{"formula": "GeSnO3", "sg": "Pm-3m", "xc": "PW91", "computed smallest direct gap [eV]": 2.458}